First-principles data

RPBE//r2SCAN+rVV10 predicts that the reaction SiPh(OMe)3 → C9H13O3Si* + H* (by C-H scission; SiPh(OMe)3 = trimethoxy(phenyl)silane) on W(110) (clean surface) (in-plane cell area 1.13 nm²) (remark: r2SCAN+rVV10 missed its lab check on barriers; crowded by its periodic images) has an activation barrier (from the adsorbed state) of 0.91 eV and a transition-state energy (relative to the separated reactants) of -0.28 eV.